Computed values

According to r2SCAN+rVV10 with HSE06 band edges, the Sb vacancy (V_{Sb}) in monoclinic Cd2Sn2SbP3 (C2) (Δμ at the growth limit of lowest defect ΔH_f) (remark: further charges may be stable) has a defect formation energy with E_F halfway between the VBM and CBM of 1.34 eV.